We ran ωB97M-V//ωB97X-D3(BJ) on the electron-attachment-induced fragmentation of vapor-phase TaFCl into TaCl⁻ and neutral F (remark: not checked against measurements; includes a large, rough spin-orbit shift; a ground state's spin is unsure) and found that its thermochemical threshold energy at 0 K is 5.32 eV.
When the gas-phase dissociative ionization e⁻ + GeCl2(NHMe2) → GeCl(NHMe2) + Cl⁺ + 2 e⁻ is calculated with r²SCAN-D4//ωB97X-D3(BJ) (remark: not checked against measurements), the thermochemical threshold energy at 0 K is 17.21 eV.
When the gas-phase ion-pair formation e⁻ + Si(NMe2)2(OH) → Si(NMe2)(OH)⁺ + NMe2⁻ + e⁻ is calculated with B2GP-PLYP-D3(BJ)//ωB97X-D3(BJ) (remark: not checked against measurements), the thermochemical threshold energy at 0 K is 9.56 eV.
When the polar dissociation of an isolated NOI molecule to NO⁺ and I⁻ by electron impact is calculated with CCSD(T)//ωB97X-D3(BJ) (remark: not checked against measurements), the thermochemical threshold energy at 0 K is 6.87 eV.